DFT results

Task: estimate the PET-OMat-S+D3(BJ) (machine-learned potential) result for the neutral Asᵢ defect in Ba₂ZnNAs (#11) (30-atom cell, from the pure elements).
Answer: defect formation energy 1.36 eV